Calculated properties

Bi2As2STe5 (R3m) by rVV10 => min. optical phonon freq. at Γ (imag. as negative) 17.49 cm^-1
LiScSe2 (lithium scandium selenide) (R-3m) by AM05 => min. optical phonon freq. at Γ (imag. as negative) 129.5 cm^-1
Sc2PBi (P63/mmc), P = 1.5 GPa by SevenNet-0 (machine-learned potential) => min. optical phonon freq. at Γ (imag. as negative) 47.75 cm^-1
SnGe5Se5Te (P3m1), P = 1.5 GPa by PBEsol => min. optical phonon freq. at Γ (imag. as negative) 38.61 cm^-1
CaPb2TeO6 (C2/m) by HSE06 => min. optical phonon freq. at Γ (imag. as negative) -28.17 cm^-1
intermetallic Ta2Ti3Mn (R-3m) by MACE-MPA-0 (machine-learned potential) => min. optical phonon freq. at Γ (imag. as negative) 90.06 cm^-1
intermetallic RbSr2Ca3 (P4/mmm) by PBEsol => min. optical phonon freq. at Γ (imag. as negative) 33.41 cm^-1, phonon-induced electrical resistivity parallel to the basal plane at 300 K 18.64 micro-ohm cm, ρc (phonon-limited, 300 K) 34.13 micro-ohm cm, electron-phonon coupling strength λ 0.125, electronic mean free path at T = 300 K 14.11 nm
SnC (tin carbide) (Imm2) by PBEsol => min. optical phonon freq. at Γ (imag. as negative) 98.39 cm^-1